When COOH adsorbed on Cu(111) is calculated with rev-vdW-DF2, the closest O(ads)–Cu(surf) contact is 2.10 Å, the closest C(ads)–Cu(surf) contact is 1.94 Å, the length of the longest O-C bond within the adsorbed species is 1.34 Å and the d_O–H of the adsorbed species is 0.99 Å. When the gas-phase reaction TiCp2Me2 + H2O → TiCpMe2(OH) + CpH is calculated with transition-state theory on r²SCAN-D4//PBE0-D3(BJ) (remark: not checked against measurements; the barrier from the reactants' complex may be much higher), the log10 of the rate per molecule in s⁻¹ at a co-reactant partial pressure of 100 Pa and 200 °C is -5.4, the log10 of the rate per molecule in s⁻¹ at a co-reactant partial pressure of 100 Pa and 300 °C is -3.9 and the log10 of the rate per molecule in s⁻¹ at a co-reactant partial pressure of 100 Pa and 400 °C is -2.9. We ran ωB97M-V//r²SCAN+rVV10 on the reaction [CH3O3S]* + HfCp(NMe2)3 → NMe2* + [CH3O3S]Hf(C5H5)(NMe2)2 (HfCp(NMe2)3 = (cyclopentadienyl)tris(dimethylamido)hafnium) at a full inhibitor layer of methanesulfonic acid (bound by MeSO3H + OH* → CH3SO3* + H2O; 3.4 per nm²) on amorphous SiO2 with 4.1 OH per nm² (1.45 nm² cell) (remark: not checked against measurements; one patch of a glass that a learned potential made; the slab has a lower form) and found that its reaction energy to the adsorbed products, relative to the separated reactants is -1.64 eV and its reaction energy between isolated reactants and isolated products is -0.59 eV. When the reaction [C2H5O]* + Ru(EtCp)2 → EtCp* + [C2H5O]Ru(EtCp) (Ru(EtCp)2 = bis(ethylcyclopentadienyl)ruthenium) at a full inhibitor layer of ethanol (bound by EtOH → C2H5O* + ½ H2; 5.9 per nm²) on bare molybdenum(110) (lateral cell area 1.54 nm², under 10 Pa of gas) is calculated with transition-state theory on rev-vdW-DF2//r²SCAN+rVV10 (remark: not checked against measurements; a structure isn't fully relaxed; an inhibitor lifts off the surface, over an unknown barrier; from a constrained structure, not a true saddle; with estimated vibrations), the log10 of the rate constant from the adsorbed state in s⁻¹ at 250 °C is -38.8. When the recoil ejection of Si from the surface of p(2×2)-reconstructed clean Si(100) with buckled dimers (Si PKA (outermost, 3 Si–Si bonds to the surface), E_PKA = 8.431 eV at 0° to the outward normal, 1.18 nm² cell, 0 K, 1 trajectory) is calculated with r²SCAN molecular dynamics, the Si kinetic energy perpendicular to the surface at 76.47 fs is 1.21 eV, the Si kinetic energy perpendicular to the surface at 93.85 fs is 0.98 eV and the Si kinetic energy perpendicular to the surface at 112.26 fs is 0.84 eV. When an O atom (bonded to 2 In and 2 Zn; 3.02 Å from the defect) at an O vacancy (charge 0; the missing O was bonded to 3 In and 1 Zn; nearest metals Zn at 1.5 Å, In at 2.0 Å, In at 2.4 Å, In at 2.7 Å and In at 3.4 Å) in amorphous In-Ga-Zn oxide (In:Ga:Zn = 3:1:2) is calculated with HSE06 on r²SCAN geometries (remark: such values missed their lab check; a learned potential made the glass; includes a lasting rearrangement of the glass), the ¹⁷O quadrupole coupling constant (C_Q) is 5.04 MHz. We ran RPBE//r²SCAN+rVV10 on the etch step *NH2 + *NH → *N + NH3(g) (NH3 forming from NH2 and a neighbouring NH; once the site has reacted with 3 HF) on pristine AlN(10-10) surface (surface unit cell of 0.93 nm²) (remark: not checked against measurements; the initial surface may have a lower form) and found that its Ea is 2.90 eV and its reverse activation barrier relative to the adsorbed products is 0.35 eV. We ran optB88-vdW//r²SCAN+rVV10 on the reaction O-H* + Hf(NMe2)4 → O-Hf(NMe2)3* + HNMe2 (Hf(NMe2)4 = tetrakis(dimethylamido)hafnium) at a full inhibitor layer of ethanol (bound by EtOH + OH* → C2H5O* + H2O; 4.1 per nm²), less one molecule per cell, on amorphous TiO2 surface with an OH density of 4.1 nm⁻² (1.46 nm² surface unit cell) (remark: not checked against measurements; one patch of a glass that a learned potential made) and found that its transition-state level, with the zero of energy at the separated reactants is -0.62 eV, its surface reaction barrier starting from the adsorbed state is 1.24 eV, its shift of the transition-state energy by the inhibitor, inhibited less uninhibited surface, each at its best site is 1.56 eV, its reaction energy to the adsorbed products, relative to the separated reactants is -2.36 eV and its reaction energy between isolated reactants and isolated products is -1.65 eV.